Calculated properties

When MnAt2O6 (P2_1, no. 4) is calculated with r2SCAN+U, the nearest-neighbour At–O distance is 1.96 Å and the nearest-neighbour Mn–O distance is 2.12 Å. We ran r²SCAN on MgRu6As4 (P-6m2, no. 187) and found that its 450 nm reflectance is 44 %, its 550 nm reflectance is 50 %, its 633 nm reflectance is 54 % and its 650 nm reflectance is 54 %. When HfFe4Ag (F-43m) is calculated with r²SCAN, the average QTAIM charge of Hf is 1.54 e, the average QTAIM charge of Fe is -0.26 e and the average QTAIM charge of Ag is -0.51 e. We ran r²SCAN on Li3Y3PaS8 (R-3m, no. 166) and found that its saturation magnetization is 0.035 T. We ran r²SCAN on Rh4AlSi3 (R3, no. 146) and found that its density of states at the Fermi energy is 0.60 per eV per atom. When Hf4Ni2Ga5 (P2/m, no. 10) is calculated with r²SCAN, the Drude plasma energy ħΩ_p is 3.79 eV, the root mean square (RMS) electron velocity on the Fermi surface is 4.61 ×10⁵ m/s, the figure of merit ρ_0λ is 16.7 ×10⁻¹⁶ Ω m², the minimum unscreened plasma frequency is 2.99 eV, the maximum plasma frequency is 4.74 eV and the resistivity–mean free path product along the best axis is 11.3 ×10⁻¹⁶ Ω m². When VPt6Ga (P4/mmm, no. 123) is calculated with r²SCAN, the abs(C_Q) for Ga is 1.78 MHz and the highest-frequency Ga NQR line is 0.892 MHz. We ran r2SCAN+rVV10 on C20H10F8N2 (P21) and found that its average QTAIM charge of C is 0.29 e, its average QTAIM charge of H is 0.20 e, its average QTAIM charge of N is -1.21 e and its average QTAIM charge of F is -0.67 e. We ran r2SCAN+rVV10 on C13H13N (P21) and found that its average volume of carbon atoms by Bader partitioning is 9.6 Å³, its average volume of hydrogen atoms by Bader partitioning is 6.5 Å³ and its average volume of nitrogen atoms by Bader partitioning is 16.2 Å³. When Ta4Nb3Ni6 (R-3m, no. 166) is calculated with r²SCAN, the shear elastic modulus is 97.1 GPa, the Young's modulus of elasticity is 254 GPa, the Poisson's coefficient ν is 0.31, the ρ is 12.1 g/cm^3, the B is 223 GPa and the A^U is 0.13. We ran r²SCAN on Nb3Rh2Au (P4/mmm, no. 123) and found that its density of states at the Fermi level with spin-orbit coupling is 0.86 per eV per atom. We ran r2SCAN+U on Mn2CrO5 (P2/c, no. 13) and found that its m_e* at 16° from a is 1.2 m₀, its m_e* at 16° from the ab-plane normal is 2.9 m₀ and its electron effective mass along the b axis is 5.2 m₀. When EuNpP2 (R-3m, no. 166) is calculated with r²SCAN, the imaginary part of the interband dielectric function at 3 eV is 8.4 and the imaginary part of the interband dielectric function at 5 eV is 6.1. When Y3Cu4P4O2 (I4/mmm, no. 139) is calculated with r²SCAN, the partial DOS of Y 4d states at E_F per eV and Y atom is 0.085, the partial DOS of Cu 3d states at E_F per eV and Cu atom is 0.12, the partial DOS of P 3p states at E_F per eV and P atom is 0.30 and the partial DOS of O 2p states at E_F per eV and O atom is 0.026. We ran r2SCAN+rVV10 on Rb3TlU2Te6 (C2/m, no. 12) and found that its V_zz at the Tl nucleus is 8.36 ×10²¹ V/m² and its η_Q(Tl) is 0.31. When Ti2Ta3Nb2 (C2/m, no. 12) is calculated with r²SCAN, the partial DOS of Ti 3d states at E_F per eV and Ti atom is 1.49, the partial DOS of Ta 5d states at E_F per eV and Ta atom is 1.06 and the partial DOS of Nb 4d states at E_F per eV and Nb atom is 1.13. We ran r²SCAN on Hf6MoSb2 (P-62m, no. 189) and found that its shear elastic modulus is 42.0 GPa, its Young's modulus of elasticity is 113 GPa, its Poisson's coefficient ν is 0.35, its ρ is 12.2 g/cm^3, its B is 123 GPa and its A^U is 2.4. When C8H14Cl5InN6O3 (P-1, no. 2) is calculated with r2SCAN+rVV10, the electron occupation of the 5s subshell per indium atom is 0.8, the indium 5s band centre (filled states only, valence band top at zero) is -6.38 eV, the electron occupation of the 5p subshell per indium atom is 0.8, the indium 5p band centre (filled states only, valence band top at zero) is -2.74 eV, the electron occupation of the 2p subshell per carbon atom is 2.3 and the carbon 2p band centre (filled states only, valence band top at zero) is -5.64 eV. When Ag2CuP4O12 (C2/c, no. 15) is calculated with r2SCAN+U, the average QTAIM charge of Ag is 0.77 e, the average QTAIM charge of Cu is 1.37 e, the average QTAIM charge of P is 3.87 e and the average QTAIM charge of O is -1.53 e. We ran r2SCAN+rVV10 on W3Te2Se4 (P3m1, no. 156) and found that its electron DOS effective mass is 1.8 m₀, its effective density of states for electrons at T = 300 K is 6.1e+19 cm⁻³, its CB1–CB2 separation is 0.00 eV, its effective hole mass is 0.88 m₀, its hole density-of-states effective mass is 1.7 m₀ and its 300 K effective density of valence-band states N_V is 5.6e+19 cm⁻³. We ran r2SCAN+rVV10 on Sr2VS4 (Pnn2) and found that its V magnetic moment is 0.87 μB. We ran r2SCAN+U on Na2MnU2(C2O4)6·4H2O (P-1, no. 2) and found that its abs(C_Q) for Mn is 14.5 MHz and its highest-frequency Mn NQR line is 4.02 MHz. We ran r2SCAN+U on Eu2Zn2O2SeS (P3m1) and found that its Curie temperature T_C is 16 K, its mean-field transition temperature T_MF is 21 K, its paramagnetic Curie temperature θ_p is 20 K, its magnon energy bandwidth is 2.2 meV, its spin-wave stiffness is 5.6 meV Å² and its exchange stiffness constant A_ex is 0.20 pJ/m. When BiScNbO6 (P4_2nm, no. 102) is calculated with r²SCAN, the atomic volume is 12.9 Å^3/atom.